{"formula": "elementary step MoO₂Cl₂* → MoOCl₂* + O* on the Si-terminated (110) surface of Mo₃Si at a preadsorbed Si coverage of 8.9 nm⁻²", "case": "1.35 nm² cell", "xc": "RPBE//rev-vdW-DF2", "energy of the activated complex relative to the reactant in the gas phase [eV]": -0.55, "ΔΔE_TS (covered − clean, each vs. gas phase) [eV]": -0.13}
{"formula": "(CH₃)₂NNH₂(a) → N(CH₃)₂(a) + NH₂(a) on Mo(110) precovered with 2.9 × 10¹⁴ (CH₃)₃CN/cm²", "case": "1.75 nm² cell", "xc": "r2SCAN+rVV10//rev-vdW-DF2", "remark": "the same calculation in rev-vdW-DF2 missed its lab check on clean surfaces' barriers; any barrier to entering the layer is left out", "energy of the activated complex relative to the reactant in the gas phase [eV]": -0.24}
{"formula": "fragmentation of surface-bound SiH₃N(CH₃)₂ into N(CH₃)₂ and SiH₃ adsorbates on Si-terminated NbSi₂(101̄2) after preadsorption of 5.2 × 10¹⁴ I atoms/cm²", "case": "1.53 nm² cell", "xc": "rev-vdW-DF2", "remark": "this method missed its lab check on clean surfaces' barriers; the layer rearranges into a higher form than its reference, and a lower one may exist; further bonds break past the saddle", "energy of the activated complex relative to the reactant in the gas phase [eV]": 0.67}
{"formula": "reaction IrCp(CO)2* → Ir(CO)2* + (Cp)* on Ir(211) precovered with 5.5 H per nm²", "case": "1.82 nm² cell", "xc": "optB88-vdW//rev-vdW-DF2", "remark": "the same calculation in rev-vdW-DF2 missed its lab check on clean surfaces' barriers; the saddle is mainly another motion than the bond's breaking", "energy of the activated complex relative to the reactant in the gas phase [eV]": -3.28}
{"formula": "elementary step CH₃OH* → CH₂OH* + H* on CH₃-covered Ru(0001) with 5.9 preadsorbed CH₃ per nm²", "case": "1.02 nm² cell", "xc": "optB88-vdW//rev-vdW-DF2", "remark": "the same calculation in rev-vdW-DF2 missed its lab check on clean surfaces' barriers; any barrier to entering the layer is left out", "energy of the activated complex relative to the reactant in the gas phase [eV]": 0.17}
{"formula": "reaction Rh(cod)(Cp)* → Rh(cyclo[CCH2CH2CHCHCH2CH2CH])(Cp)* + H* on Rh(211) precovered with 1.1 (Cp) per nm²", "case": "1.78 nm² cell, cod: 1,5-cyclooctadiene", "xc": "r2SCAN+rVV10//rev-vdW-DF2", "remark": "the same calculation in rev-vdW-DF2 missed its lab check on clean surfaces' barriers; the slab's lower magnetic state isn't used", "energy of the activated complex relative to the reactant in the gas phase [eV]": -2.61, "ΔΔE_TS (covered − clean, each vs. gas phase) [eV]": 0.83}
{"formula": "reaction TiCpCl3* → TiCpCl2* + Cl* on Si-terminated C54-TiSi2(111) precovered with 3.3 (Cp) per nm²", "case": "1.82 nm² cell", "xc": "RPBE//rev-vdW-DF2", "remark": "only an estimate, as no saddle converged", "energy of the activated complex relative to the reactant in the gas phase [eV]": 1.35}
{"formula": "the reaction WF6* → WF5* + F* on Si-terminated tetragonal WSi2(112) precovered with 3.2 N(CH3)2 per nm²", "case": "1.24 nm² cell", "xc": "r2SCAN+rVV10//rev-vdW-DF2", "remark": "the same calculation in rev-vdW-DF2 missed its lab check on clean surfaces' barriers; any barrier to entering the layer is left out", "energy of the activated complex relative to the reactant in the gas phase [eV]": -1.06}
{"formula": "reaction Co(Me-amd)2* → Co(Me-amd)* + Me-amd* on Si-terminated CoSi2(111) precovered with 8.1 H per nm²", "case": "1.49 nm² cell, Me-amd: N,N'-dimethylacetamidinate", "xc": "r2SCAN+rVV10//rev-vdW-DF2", "remark": "the same calculation in rev-vdW-DF2 missed its lab check on clean surfaces' barriers; the layer has a lower arrangement that the search missed; the saddle has no imaginary mode on a rigid slab; may be bound too weakly, as this method favours another spin", "energy of the activated complex relative to the reactant in the gas phase [eV]": -3.70}
{"formula": "surface reaction SiH₃N(CH₃)₂* → SiH₂N(CH₃)₂* + H* over PtSi(011), Si-terminated, axes b < a < c, with a preadsorbed Pt density of 17.7 per nm²", "case": "1.58 nm² cell", "xc": "RPBE//rev-vdW-DF2", "remark": "the saddle has no imaginary mode on a rigid slab", "energy of the activated complex relative to the reactant in the gas phase [eV]": -0.12}
{"formula": "reaction SiH₃N(CH₃)₂* → N(CH₃)₂* + SiH₃* on Si-terminated NiSi₂(111) whose surface already holds 5.2 CH₂CHCH₂ per nm²", "case": "1.15 nm² cell", "xc": "optB88-vdW//rev-vdW-DF2", "remark": "the same calculation in rev-vdW-DF2 missed its lab check on clean surfaces' barriers; the layer has a lower arrangement that the search missed; the barrier may be too high, as the path starts above the reactants' lowest state; the surface itself rearranges; the search may have missed a lower arrangement of the layer; the path may rise further; only an estimate, as no saddle converged", "energy of the activated complex relative to the reactant in the gas phase [eV]": 1.88}
{"formula": "reaction Ni(CH2CHCH2)(Cp)* → Ni(cyclo[CCHCHCHCH])(CH2CHCH2)* + H* on Ni/Si-terminated NiSi(111) precovered with 2.6 N(CH3)2 per nm²", "case": "1.16 nm² cell", "xc": "rev-vdW-DF2", "remark": "this method missed its lab check on clean surfaces' barriers; the barrier may be too high, as the path starts above the reactants' lowest state; the layer rearranges into a higher form than its reference, and a lower one may exist; any barrier to entering the layer is left out", "energy of the activated complex relative to the reactant in the gas phase [eV]": -0.17}
{"formula": "reaction Al(CH3)2Cl* → Al(CH3)Cl* + CH3* on Al/Sc-terminated Al3Sc(111) precovered with 2.5 (MeCp) per nm²", "case": "2.03 nm² cell", "xc": "RPBE//rev-vdW-DF2", "remark": "the surface itself rearranges; the layer rearranges into a higher form than its reference, and a lower one may exist; may include a further rebuilding of the surface; any barrier to entering the layer is left out", "energy of the activated complex relative to the reactant in the gas phase [eV]": 1.30}
{"formula": "the reaction HI* → H* + I* on Ni-terminated δ-Ni2Si(100) (axes b < a < c) precovered with 6.7 I per nm²", "case": "1.05 nm² cell", "xc": "r2SCAN+rVV10//rev-vdW-DF2", "remark": "the same calculation in rev-vdW-DF2 missed its lab check on clean surfaces' barriers; the barrier may be too high, as the path starts above the reactants' lowest state; any barrier to entering the layer is left out; the saddle is mainly another motion than the bond's breaking", "energy of the activated complex relative to the reactant in the gas phase [eV]": -0.34}
{"formula": "reaction AlH3(N(CH3)3)* → AlH2(N(CH3)3)* + H* on Al/Ir-terminated IrAl(110) precovered with 6.8 Cl per nm²", "case": "1.02 nm² cell", "xc": "rev-vdW-DF2", "remark": "this method missed its lab check on clean surfaces' barriers; the saddle has no imaginary mode on a rigid slab; any barrier to entering the layer is left out", "energy of the activated complex relative to the reactant in the gas phase [eV]": -3.17}
{"formula": "the reaction Ru(Me-amd)2(CO)2* → Ru(Me-amd)2(CO)* + CO* on Ru/Si-terminated CsCl-type RuSi(110)", "case": "Me-amd: N,N'-dimethylacetamidinate", "xc": "RPBE//rev-vdW-DF2", "remark": "the barrier may be too low, as DFT didn't follow the whole path", "energy of the activated complex relative to the reactant in the gas phase [eV]": 1.28}